DFT results

Within HSE06+D3, Al$_2$GeTe [I$\bar{4}$2d, #122] is found to have a calculated energy band gap of 1.56 eV.

Within r2SCAN+rVV10, Pt$_3$RhSb$_8$ [P2/m, #10] is found to have a calculated energy band gap of 0.00 eV.

Ca$_2$OSe [Pmmn, #59] was studied in DFT-HSE06, where its calculated energy band gap equals 3.20 eV.

cubic antiperovskite BrLi$_3$O was studied in DFT-r2SCAN, where its calculated energy band gap equals 5.17 eV.

Li$_2$O$_2$Pd [Immm, #71] was studied in DFT-HSE06, where its calculated energy band gap equals 3.25 eV.

Within DD-r2SCANH with spin-orbit coupling, ordered ZnTe$_{0.5}$Se$_{0.5}$ [P$\bar{4}$m2, #115] is found to have a calculated energy band gap of 2.03 eV. As measured, ZnTe0.5Se0.5 (alloy, F-43m) has a band gap of 2.12 eV.

BeP$_2$ [I4$_1$/amd, #141] was studied in DFT-HSE06, where its calculated energy band gap equals 0.41 eV.

BiGeTe$_3$ [R$\bar{3}$, #148] was studied in r2SCAN+D4, where its calculated energy band gap equals 0.69 eV.

Within DFT-HSE06, BiMoO$_4$ [Pnna, #52] is found to have a calculated energy band gap of 0.25 eV.

Within DFT-HSE06, Cu$_2$HgSe$_2$SiTe$_2$ [C2, #5] is found to have a calculated energy band gap of 0.83 eV.

Within DFT-HSE06, AsCu$_3$Te$_4$ [I$\bar{4}$2m, #121] is found to have a calculated energy band gap of 0.00 eV.

Within optB86b-vdW, 2H-NbSe$_2$ [P6$_3$/mmc, #194] is found to have a calculated energy band gap of 0.00 eV. In experiments on NbSe2 (P63/mmc), the band gap is 0 eV (a metal, no gap).

Within DFT-HSE06, Hg2ZnS3 [Cmc21] is found to have a calculated energy band gap of 1.26 eV.

Pt$_2$RbS$_3$ [R$\bar{3}$m, #166] was studied in DFT-HSE06, where its calculated energy band gap equals 2.25 eV.

Within DFT-r2SCAN, Ca$_2$CuSi [Amm2, #38] is found to have a calculated energy band gap of 0.00 eV.

CuMo2O7 [P2/c] was studied in r2SCAN+U, where its calculated energy band gap equals 2.24 eV.

NaCa2OsO6 [P21/c] was studied in r2SCANh, where its calculated energy band gap equals 0.90 eV.

Ca$_3$Sn$_5$ [Cmcm, #63] was studied in DFT-r2SCAN, where its calculated energy band gap equals 0.00 eV.

AgGaMgSe$_3$ [Cm, #8] was studied in DFT-HSE06, where its calculated energy band gap equals 1.30 eV.

Within DFT-r2SCAN, B$_6$Ba$_8$N$_{12}$Sr [Pm$\bar{3}$m, #221] is found to have a calculated energy band gap of 2.61 eV.

Within DFT-HSE06, As$_4$CaCdGe$_2$ [I$\bar{4}$, #82] is found to have a calculated energy band gap of 0.42 eV.

Within DFT-HSE06, HgLiO$_4$V [P$\bar{4}$2$_1$m, #113] is found to have a calculated energy band gap of 3.90 eV.

Gd$_3$O$_{12}$Sb$_5$ [I$\bar{4}$3m, #217] was studied in DFT-HSE06, where its calculated energy band gap equals 4.24 eV.

Within DFT-HSE06, ScTe$_5$ [P$\bar{1}$, #2] is found to have a calculated energy band gap of 0.88 eV.